TASK predicts that oxygen vacancy with incorporated nitrogen near the interface between amorphous HfO₂ and the amorphous InGa₃Zn₂O₈ beneath it (0.7 Å into the amorphous InGa3Zn2O8 from interface 1) (remark: one site in one model; shallow levels aren't counted; includes a wider rearrangement of the stack) has a stable charge with the Fermi level at the VBM of amorphous InGa3Zn2O8 of 4 e and a stable charge with the Fermi level at the CBM of amorphous InGa3Zn2O8 of -1 e.

HISS gives oxygen vacancy with incorporated nitrogen near the interface between amorphous Al₂O₃ and the amorphous InGa₃Zn₂O₈ beneath it (0.7 Å into the amorphous Al2O3 from interface 1) (remark: one site in one model; shallow levels aren't counted; includes a wider rearrangement of the stack; a charge that is stable in HSE06 wasn't tried in r2SCAN; its depth differs with its charge) a stable charge with the Fermi level at the VBM of amorphous InGa3Zn2O8 of 3 e and a stable charge with the Fermi level at the CBM of amorphous InGa3Zn2O8 of -1 e.